Computed values

| Crystal | Space group | Functional | Remark | Result |
|---|---|---|---|---|
| monoclinic ScIrO4 | #14 | r2SCAN | - | Wulff shape elongation 1.14; flatness of the Wulff construction 1.14; percentage area of the main crystallographic form in the equilibrium habit 22 %; area-weighted mean surface energy from the Wulff construction 1.40 J/m²; formation energy of a 5-nanometer particle -1.929 eV atom⁻¹; equilibrium morphology sphericity 0.92 |
| tetragonal Zr2SiAs3 | #115 | r2SCAN | - | Wulff shape elongation 1; flatness of the Wulff construction 1.38; percentage area of the main crystallographic form in the equilibrium habit 30 %; area-weighted mean surface energy from the Wulff construction 1.08 J/m²; formation energy of a 5-nanometer particle -0.734 eV atom⁻¹; equilibrium morphology sphericity 0.92 |
| tetragonal Ta8SbSe | #131 | r2SCAN | with most of the surface rearranged | Wulff shape elongation 1; flatness of the Wulff construction 1.04; percentage area of the main crystallographic form in the equilibrium habit 28 %; area-weighted mean surface energy from the Wulff construction 2.02 J/m²; formation energy of a 5-nanometer particle 0.204 eV atom⁻¹; equilibrium morphology sphericity 0.97 |
| orthorhombic Ni3Pd13 | #38 | r2SCAN | - | Wulff shape elongation 1.01; flatness of the Wulff construction 1.01; area-weighted mean surface energy from the Wulff construction 1.61 J/m²; formation energy of a 5-nanometer particle 0.188 eV atom⁻¹ |
| CaBe2Ge2-type HoIr2Si2 | - | r2SCAN | - | Wulff shape elongation 1; flatness of the Wulff construction 1; percentage area of the main crystallographic form in the equilibrium habit 52 %; area-weighted mean surface energy from the Wulff construction 1.78 J/m²; formation energy of a 5-nanometer particle -0.922 eV atom⁻¹; equilibrium morphology sphericity 0.95 |
| ScTa24As16S16 | Pm | r2SCAN | - | Wulff shape elongation 1; flatness of the Wulff construction 3.61; percentage area of the main crystallographic form in the equilibrium habit 63 %; area-weighted mean surface energy from the Wulff construction 0.61 J/m²; formation energy of a 5-nanometer particle -0.698 eV atom⁻¹; equilibrium morphology sphericity 0.70 |
| monoclinic Nd11As12Se11 | #6 | r2SCAN+rVV10 | - | Wulff shape elongation 1.02; flatness of the Wulff construction 1.53; percentage area of the main crystallographic form in the equilibrium habit 41 %; area-weighted mean surface energy from the Wulff construction 0.77 J/m²; formation energy of a 5-nanometer particle -1.465 eV atom⁻¹ |
| trigonal In2Se | #164 | r2SCAN+rVV10 | - | Wulff shape elongation 1.07; flatness of the Wulff construction 1; area-weighted mean surface energy from the Wulff construction 0.38 J/m²; formation energy of a 5-nanometer particle -0.308 eV atom⁻¹; equilibrium morphology sphericity 0.96; A({0001})/A_total from the Wulff construction 1 % |